Within r2SCAN+rVV10, a loss peak (mostly the bend of OH bonded to Hf and Si) in the infrared difference spectrum (after less before, reacting groups only, field normal to the surface, 20 cm-1 line width) of the step O-HfCl3* + HCOOH → O-HfCl2(O2CH)* + HCl (earlier: HfCl4 binds at O-H and loses Cl as HCl) on (101)-oriented alpha-cristobalite SiO$_{2}$ with 4.9 Q3 Si-OH surface sites per nm² (cell covering 1.6 square nanometres) (remark: not checked against measurements; the product may have lower forms) is found to have a lost infrared intensity, normalised to one cell and quoted for a single line of matching height of 130 km/mol.
A loss peak (mostly the antisymmetric N-H stretch of hydrogen-bonded NH2 bonded to Hf and Si) in the infrared difference spectrum (after less before, reacting groups only, field normal to the surface, 20 cm-1 line width) of the step N-H* + N-HfCl3* → (N)2HfCl2* + HCl (earlier: HfCl4 binds at N-H and loses Cl as HCl) on β-Si3N4(0001) with 6.0 NH2 and 6.0 NH per nm² (1.5 nm² cell) was studied in r2SCAN+rVV10 (remark: not checked against measurements; the product may have lower forms), where its lost infrared intensity, normalised to one cell and quoted for a single line of matching height equals 23 km/mol.